Computed values

1. CsRbNbI6 (F-43m): PET-OMAD-S (machine-learned potential) enthalpy of formation -1.09 eV/atom
2. Ag2Au6Ga2Sb (Cm): PBEsol enthalpy of formation -0.07 eV/atom
3. CoRu3Cu3 (Imm2): PET-OMat-S (machine-learned potential) enthalpy of formation 0.25 eV/atom
4. Au2CuSn4 (C2/m): PBEsol enthalpy of formation -0.15 eV/atom